Q: What does r2SCAN+rVV10 with HSE06 band edges give for Bi (0001)/LiGaO2 (010)?
A: The φ_Bn is 1.68 eV.